Calculated properties

monoclinic ZrO2 in P21/c, Hf on Zr's site next to N on O's site, charge 0, spin 1/2, on the O site with 3 Zr at a mean 2.09 Å, about C1 symmetry, nucleus: Zr with 6 O at 2.04 to 2.27 Å and 1 N at 2.20 Å, 2.2 Å from the atom with the most spin / DD-PBE0 on HSE06 geometries (remark: this charge is never the stable one; the isotropic part lacks core polarization) / anisotropic component (A∥ − A_iso)/2 of the ⁹¹Zr hyperfine tensor: 0.54 MHz